Calculations on Ta at the [1-10] Σ11 (332) symmetric tilt grain boundary in bcc Mo (substituting for Mo 2.5 Å from the boundary plane, one solute atom per 0.93 nm²) with r2SCAN meta-GGA (remark: this method missed its lab check) yield a segregation energy relative to a substitutional site in bulk Mo (negative = favorable segregation) of 0.10 eV.

Calculations on the elementary step CF3CHO* + * → CF3CO* + H* on Ru(0001) with harmonic transition-state theory on rev-vdW-DF2 (remark: this method missed its lab check on barriers) yield a log10 k_fwd (s⁻¹) at 200 °C of 12.1, a log10 k_fwd (s⁻¹) at 300 °C of 12.4, a log10 k_fwd (s⁻¹) at 400 °C of 12.6, a log10 of the backward rate constant in site⁻¹ s⁻¹ at 300 °C and unit coverages of 7.7 and a log10 of the reactive sticking coefficient at 300 °C of 0.0.

Calculations on a Zn atom (bonded to 4 O; 2.41 Å from the defect) at interstitial H (charge -1; as a hydroxyl; nearest metals Zn at 2.4 Å, Zn at 2.4 Å, Ga at 2.6 Å, In at 2.9 Å and In at 3.5 Å) in low-density amorphous InGaZnO4 (5.24 g/cm³) with LAK on r2SCAN geometries (remark: such values missed their lab check; a learned potential made the glass; it may ionize in a larger cell; metals trap two of the electrons, and in HSE06 such forms are almost never as stable as charge +1) yield an electric quadrupole interaction constant C_Q(⁶⁷Zn) of 34.6 MHz.

With r2SCAN+rVV10, we obtain for a full inhibitor layer of bis(dimethylamino)dimethylsilane (bound by SiMe2(NMe2)2 → SiC6H17N2* + ½ H2) on bare Cu(111) (1.48 nm² cell, 2.0 molecules per nm²) (remark: the full layer is unfavourable at 200 °C and 100 Pa; this layer may not form) a work function of 2.94 eV.

With r2SCAN ΔSCF on r2SCAN+rVV10 geometries, we obtain for a C atom (in C6H18HfN3; bonded to 2 H, N and C; one of 2 alike) of the adsorbed product of the step O-Hf(NEtMe)3* + NH3 → O-Hf(NH2)(NEtMe)2* + HNEtMe (earlier: Hf(NEtMe)4 binds at O-H and loses NEtMe as HNEtMe) on α-cristobalite SiO2(101) with 4.9 single silanols per nm² (coverage 0.61 per nm²) (remark: its lab check passed, but had no case like this; the product may have lower forms) a C 1s core-level binding energy (CLBE, from the surface's pre-adsorption vacuum level, aligned to one measured peak) of 290.65 eV.

Calculations on the aqueous cleavage of the Si-O bond of Si(OH)F2-OH by OH⁻ (3 further explicit waters, etchant at 1 mol/L, an alternative to the lowest path found, associative path) with DLPNO-CCSD(T)/CBS//B3LYP-D4 plus ωB97M-V/SMD solvation (remark: this method missed its lab check) yield a Gibbs energy of activation at 25 °C taken as the largest increase from the reactants or any preceding minimum of 81.7 kJ/mol.

With scalar-relativistic r2SCAN, we obtain for a pair of neutral Si and Rh atoms in vacuum (lowest electronic state found, spin-unrestricted) a spin-squared expectation value ⟨S²⟩ at 1.1 Å of 0.75, a spin-squared expectation value ⟨S²⟩ at 1.2 Å of 0.76, a spin-squared expectation value ⟨S²⟩ at 1.3 Å of 0.76, a spin-squared expectation value ⟨S²⟩ at 1.4 Å of 0.76, a spin-squared expectation value ⟨S²⟩ at 1.5 Å of 0.76 and a spin-squared expectation value ⟨S²⟩ at 1.6 Å of 0.76.

With a collision-limit estimate on PBE0-D3(BJ) with Lindemann falloff, we obtain for the gas-phase reaction tmeda → 2 CH3N(CH2)CH3 (tmeda: tetramethylethylenediamine) (remark: not checked against measurements) a log10 of an upper bound on the rate constant in s⁻¹ at 300 °C, in 100 Pa of N2 of -4.6.